First-principles data

## Ca3Ni4Si11 (Amm2)
DFT (r2SCAN) results
crystal density: 3.87 g/cm³
energy relative to competing phases: 34 meV atom⁻¹
cohesion energy: 4.68 eV atom⁻¹
Fermi-level density of states: 0.23 per eV per atom

## MnRh2TeSe3 (R-3m)
r²SCAN+rVV10 results
crystal density: 6.90 g/cm³
energy relative to competing phases: 58 meV atom⁻¹
cohesion energy: 4.24 eV atom⁻¹

## antiperovskite Ca3GeN
DFT (r2SCAN) results
crystal density: 3.12 g/cm³
energy relative to competing phases: -21 meV atom⁻¹
cohesion energy: 3.85 eV atom⁻¹
Fermi-level density of states: 0.59 per eV per atom

## FeZn3Te4 (P-43m)
DFT (PBE) results
crystal density: 5.44 g/cm³
energy relative to competing phases: 109 meV atom⁻¹
cohesion energy: 2.51 eV atom⁻¹
Fermi-level density of states: 0.78 per eV per atom

## CsCrCl3 (C2/c)
DFT (PBE) results
crystal density: 3.21 g/cm³
energy relative to competing phases: 56 meV atom⁻¹
cohesion energy: 3.28 eV atom⁻¹

## Ra2Ba2SbI5 (Immm)
r²SCAN+rVV10 results
crystal density: 5.01 g/cm³
cohesion energy: 3.65 eV atom⁻¹

## VTc2O8 (C2/m)
r²SCAN+rVV10 results
crystal density: 3.90 g/cm³
energy relative to competing phases: 74 meV atom⁻¹
cohesion energy: 5.50 eV atom⁻¹

## CoLiSbO4 (P21/m)
r²SCAN+U results
crystal density: 4.99 g/cm³
energy relative to competing phases: 71 meV atom⁻¹

## RuNiSe4 (P21/c)
DFT (r2SCAN) results
crystal density: 7.30 g/cm³
energy relative to competing phases: 8 meV atom⁻¹
cohesion energy: 3.93 eV atom⁻¹

## Li9Ge2B (P6/mmm)
DFT (r2SCAN) results
crystal density: 2.21 g/cm³
energy relative to competing phases: 196 meV atom⁻¹
cohesion energy: 2.47 eV atom⁻¹
Fermi-level density of states: 0.14 per eV per atom

## ReMoN (P3m1)
DFT (r2SCAN) results
crystal density: 14.10 g/cm³
cohesion energy: 6.22 eV atom⁻¹
Fermi-level density of states: 0.47 per eV per atom

## Al2Ga2InAs5 (C2)
r²SCAN+rVV10 results
crystal density: 4.81 g/cm³
energy relative to competing phases: 7 meV atom⁻¹
cohesion energy: 3.63 eV atom⁻¹

## YIr2B2C (I4/mmm)
DFT (r2SCAN) results
crystal density: 11.22 g/cm³
energy relative to competing phases: 61 meV atom⁻¹
cohesion energy: 7.03 eV atom⁻¹
Fermi-level density of states: 0.31 per eV per atom

## ZnCo2Mn2 (P4/m)
DFT (r2SCAN) results
crystal density: 7.91 g/cm³
cohesion energy: 3.57 eV atom⁻¹
Fermi-level density of states: 0.57 per eV per atom

## NbGaBa2O6 (Fm-3m), NM calculation
DFT (r2SCAN) results
crystal density: 6.75 g/cm³
cohesion energy: 5.98 eV atom⁻¹

## WLiN2 (R3m)
DFT (r2SCAN) results
crystal density: 9.33 g/cm³
energy relative to competing phases: 127 meV atom⁻¹
cohesion energy: 5.45 eV atom⁻¹
Fermi-level density of states: 0.48 per eV per atom

## KMnO2 (Pmc21)
r²SCAN+U results
crystal density: 3.78 g/cm³

## CoNiNa2O4 (P2/m)
r²SCAN+U results
crystal density: 4.93 g/cm³
energy relative to competing phases: 11 meV atom⁻¹

## Ir4Se3Br6 (P1)
r²SCAN+D4 results
crystal density: 8.11 g/cm³
energy relative to competing phases: 56 meV atom⁻¹

## CrB-type MnB
DFT (PBE) results
crystal density: 6.57 g/cm³
energy relative to competing phases: 6 meV atom⁻¹
cohesion energy: 5.56 eV atom⁻¹
Fermi-level density of states: 0.49 per eV per atom
experimental value: MnB (orthorhombic, Pnma): density = 6.45 g/cm³ (298 K)

## lorándite TlAsS2
DFT (r2SCAN) results
crystal density: 5.26 g/cm³
energy relative to competing phases: -18 meV atom⁻¹
cohesion energy: 3.05 eV atom⁻¹
experimental value: density = 5.53 g/cm³ (lorandite, specific gravity of mineral)

## CdXe2Br2 (R-3m)
r²SCAN+D4 results
crystal density: 4.47 g/cm³
energy relative to competing phases: 17 meV atom⁻¹

## FeLiIO6 (P312)
DFT (r2SCAN) results
crystal density: 4.78 g/cm³
energy relative to competing phases: 47 meV atom⁻¹
cohesion energy: 3.71 eV atom⁻¹

## La3Ce4Th4 (I4/mmm)
DFT (r2SCAN) results
crystal density: 9.38 g/cm³
energy relative to competing phases: 56 meV atom⁻¹
cohesion energy: 4.62 eV atom⁻¹
Fermi-level density of states: 1.69 per eV per atom